First-principles data

HfTi2B6 (R-3m)
functional: r²SCAN
ΔEf: -1.07 eV atom⁻¹

Li₄CdZnIn₄Se₄S₆ (P2₁/m)
functional: r²SCAN
ΔEf: -1.02 eV atom⁻¹

AuSO4 (Pbca)
functional: HSE06+D3
computed energy gap: 3.24 eV

CsBa₂Sr₂Ca₂H₅S₄ (I4/mmm)
functional: HSE06
computed Eg (direct): 3.54 eV

Ti₇Ta₂Sn₂C₆As₂ (P2/m)
functional: r²SCAN
magnetic moment per atom: 0.00 μB/atom

B₂SeS (R3m)
functional: HSE06+D3
cell volume per atom: 14.3 Å^3/atom

CdInO(OH)₂F (Cm)
functional: HSE06
computed Eg (direct): 2.81 eV

Ba4Ga6O13 (I-43m)
functional: r²SCAN
ΔEf: -2.44 eV atom⁻¹

Ta₂ZnN(0001) surface (P3̄m1)
functional: r²SCAN
r2SCAN E_ads(H₂O, molecular): -0.42 eV

TcAl2 (I4/mmm)
functional: r²SCAN
rms Fermi velocity: 3.32 10⁵ m/s
plasma frequency ωp along a: 3.55 eV
plasma energy along the b direction: 3.55 eV
unscreened plasma frequency along c: 3.84 eV

Zr5Al13Ge2 (I4/m)
functional: r²SCAN
ΔEf: -0.49 eV atom⁻¹

Zr₃Se (P4/nmm)
functional: r²SCAN
mass per unit volume: 6.64 g/cm^3
E_hull (compound itself excluded from the hull): 92 meV per atom
cohesion energy: 5.59 eV atom⁻¹
DOS at EF: 0.92 per eV per atom